Computed values

We ran DFT-PBE on beryllium silicon nitride (P-6m2) and found that its average DOS within approximately ±0.2 eV of the Fermi level is 0.098 states/eV per atom.